{"compound": "Pd3SnO5", "space_group": "P1", "method": "r2SCAN+rVV10", "density [g/cm³]": 6.88, "energy above competing phases [meV/atom]": 300, "cohesive energy [eV/atom]": 4.21}
{"compound": "InIrO", "space_group": "P-1", "method": "r2SCAN", "density [g/cm³]": 12.26, "energy above competing phases [meV/atom]": 75, "cohesive energy [eV/atom]": 5.12, "states at Fermi level [per eV per atom]": 0.33}
{"compound": "monoclinic strontium lanthanum cobalt oxide (SrLa2CoO6)", "space_group": "P2/m, #10", "method": "r2SCAN+U", "density [g/cm³]": 5.73, "energy above competing phases [meV/atom]": 78}
{"compound": "hexagonal cobalt aluminum boride (CoAlB)", "space_group": "P-62m, #189", "method": "r2SCAN", "density [g/cm³]": 5.67, "energy above competing phases [meV/atom]": 79, "cohesive energy [eV/atom]": 5.12, "states at Fermi level [per eV per atom]": 0.35}